DFT results

LuMgInGa intermetallic (Pmmm) was studied in phonons alone in r²SCAN, at 300 K, where its mean free path of electrons at 300 K in r2SCAN equals 16.4 nm.
YbCd2Sn intermetallic (P4/mmm) was studied in phonons alone in r²SCAN, at 300 K, where its mean free path of electrons at 300 K in r2SCAN equals 9.8 nm.
InTi4B2C2 (R3m) was studied in phonons alone in r²SCAN, at 300 K, where its mean free path of electrons at 300 K in r2SCAN equals 23.2 nm.
Within phonons alone in r²SCAN, at 300 K, the rubidium iridium silicide RbIr4Si3 (P4/mmm) is found to have a mean free path of electrons at 300 K in r2SCAN of 19.9 nm.
the thorium boride ThB6 (Pm-3m) was studied in phonons alone in r²SCAN, at 300 K, where its mean free path of electrons at 300 K in r2SCAN equals 15.5 nm.
HfAl6 intermetallic (Cmmm) was studied in phonons alone in r²SCAN, at 300 K, where its mean free path of electrons at 300 K in r2SCAN equals 13.2 nm.
Within phonons alone in r²SCAN, at 300 K, TiTaAl6 intermetallic (P4/mmm) is found to have a mean free path of electrons at 300 K in r2SCAN of 18.4 nm.
the niobium aluminum boride NbAlB4 (P6/mmm) was studied in phonons alone in r²SCAN, at 300 K, where its mean free path of electrons at 300 K in r2SCAN equals 24.5 nm.
Pd2Ga3 intermetallic (P-3m1) was studied in phonons alone in r²SCAN, at 300 K, where its mean free path of electrons at 300 K in r2SCAN equals 9.0 nm.
Within phonons alone in r²SCAN, at 300 K, the magnesium boride MgB (P63/mmc) is found to have a mean free path of electrons at 300 K in r2SCAN of 27.9 nm.
Within phonons alone in r²SCAN, at 300 K, CaNi3Zn2 (Cmmm) is found to have a mean free path of electrons at 300 K in r2SCAN of 13.4 nm.
perovskite-type Rh3LaB was studied in phonons alone in r²SCAN, at 300 K, where its mean free path of electrons at 300 K in r2SCAN equals 8.6 nm.
Within phonons alone in r²SCAN, at 300 K, ScMgCd2 intermetallic (Fm-3m) is found to have a mean free path of electrons at 300 K in r2SCAN of 14.6 nm.
Within phonons alone in r²SCAN, at 300 K, YCoIn5 (P4/mmm) is found to have a mean free path of electrons at 300 K in r2SCAN of 14.5 nm.
the titanium technetium carbide Ti4Tc2C5 (P-3m1) was studied in phonons alone in r²SCAN, at 300 K, where its mean free path of electrons at 300 K in r2SCAN equals 3.9 nm.
Within phonons alone in r²SCAN, at 300 K, Zr2InN (P63/mmc) is found to have a mean free path of electrons at 300 K in r2SCAN of 6.6 nm.
Within phonons alone in r²SCAN, at 300 K, Li2MgPb (Fm-3m) is found to have a mean free path of electrons at 300 K in r2SCAN of 10.6 nm.
Within phonons alone in r²SCAN, at 300 K, the nickel beryllium silicide Ni4Be3Si3 (P-3m1) is found to have a mean free path of electrons at 300 K in r2SCAN of 21.4 nm.
Within phonons alone in r²SCAN, at 300 K, the sodium aluminum silicide NaAlSi (P4/nmm) is found to have a mean free path of electrons at 300 K in r2SCAN of 8.4 nm.
Within phonons alone in r²SCAN, at 300 K, LaCuGa3 intermetallic (I4mm) is found to have a mean free path of electrons at 300 K in r2SCAN of 9.8 nm.
Within phonons alone in r²SCAN, at 300 K, the lithium tin arsenide LiSn2As2 (R-3m) is found to have a mean free path of electrons at 300 K in r2SCAN of 3.5 nm.
Within phonons alone in r²SCAN, at 300 K, CaBeAl3 intermetallic (I4mm) is found to have a mean free path of electrons at 300 K in r2SCAN of 23.4 nm.
Within phonons alone in r²SCAN, at 300 K, LiMgPd2 intermetallic (Fm-3m) is found to have a mean free path of electrons at 300 K in r2SCAN of 45.6 nm.
LiIrAl2 (Fm-3m) was studied in phonons alone in r²SCAN, at 300 K, where its mean free path of electrons at 300 K in r2SCAN equals 10.0 nm.